HfZrMoIr in F-43m, no. 216 was studied in MACE-MPA-0 (machine-learned potential), where its lowest optical phonon at the zone centre (negative if imaginary) equals 123.8 cm⁻¹. Within MACE-MPA-0 (machine-learned potential), Ba2FeBiO6 in Fm-3m, no. 225 (remark: not the ground state) is found to have a lowest optical phonon at the zone centre (negative if imaginary) of -37.20 cm⁻¹.